crystal	system	theory	remark	nuclear quadrupole coupling constant C_Q of ¹⁷O [MHz]	electric field gradient asymmetry parameter
underdense amorphous InGaZnO4 of density 5.53 g/cm³	O atom (bonded to 1 In, 1 Ga and 1 Zn at 1.84 to 2.15 Å), quenched structure 4, no defects	r²SCAN	such values missed their lab check; a learned potential made the glass	5.62	0.47